DFT results

CdZn₅O₆ (cadmium zinc oxide) in Cm, (010) in-plane biaxial strain of -4.5% | HSE06@PBE | calculated band gap Eg 2.07 eV
tetragonal InTe, under uniaxial strain of -0.75% in the [110] direction | PBE | minimum optical phonon frequency ω_min at the Γ point (imaginary modes negative) -85.23 cm-1